First-principles data

amorphous InGaZnO4, O atom (bonded to 1 Ga and 3 Zn; 1.97 Å from the defect) at interstitial H (charge +1; as a hydroxyl; nearest metals Zn at 2.3 Å, In at 2.5 Å, In at 2.6 Å, Ga at 2.8 Å and Zn at 3.0 Å)
functional: LAK on r²SCAN geometries
remark: such values missed their lab check; a learned potential made the glass; the sign means little, as η is near 1
¹⁷O quadrupole coupling C_Q (eQV_zz/h): -3.46 MHz